compound & space group & system & theory & result \\
\hline
HfSeTe & P3m1 & at 4.5 GPa & r2SCAN+rVV10 & lowest optical phonon frequency at Γ (imaginary shown as negative) 103.0 cm-1 \\
MgAs$_2$O$_6$ & C2/m & - & N12 & hole effective mass (harmonic mean over directions) 3.046 m_e \\